First-principles data

tetragonal YCoRuGe2 in I-4m2 / AM05 / volume 16.3 Å³/atom
monoclinic Si7C in Pm / GFN1-xTB (tight binding) / volume 18.9 Å³/atom
tetragonal ZrRhAl5 in P4/mmm / DFT (LDA) / volume 16.3 Å³/atom
cubic HfAuZn4 in F-43m / PET-MAD-S 1.6 (machine-learned potential) / elastic constant C11 104.8 GPa / elastic constant C12 117.3 GPa / elastic constant C44 24.67 GPa
orthorhombic Ti3Si in Cmcm / DFT-HSE06 / formation energy -0.50 eV/atom
rhombohedral RbZn4P3 in R-3m, in the unit cell of KZn4P3 / DFT-PBEsol / mean distance to the nearest neighbour 2.471 Å / mean distance from the Rb site to its 18 nearest neighbours 3.643 Å
trigonal SrMnSeO6 in P312, in the unit cell of SrMnSO6 / PBEsol+SOC / largest spin moment on one atom 2.575 μB / largest orbital moment on one atom, in size 0.018 μB
La2Pd3PtAgGa3 in Cm, -3% biaxial strain in the (001) plane, other dimensions held / DFT-r2SCAN (remark: doubtful: it relaxed to a cell whose proportions differ from the given one's by over 8%) / density of states within about 0.4 eV of the Fermi level 0.542 states/eV per atom / energy relative to the unstrained cell 26.52 meV/atom / mean in-plane stress, positive in tension -7.358 GPa